Computed values

With rev-vdW-DF2, we obtain for CH2 adsorbed on N/Ti-terminated TiN(100) a shortest C–N bond length between adsorbate and surface of 1.46 angstrom, a shortest C–Ti bond length between adsorbate and surface of 2.17 angstrom and a r_max(C–H), adsorbate-internal bonds of 1.12 angstrom.